formula  space group  method  bulk modulus [GPa]
BiNiLa2  Pnma, orthorhombic  r²SCAN  50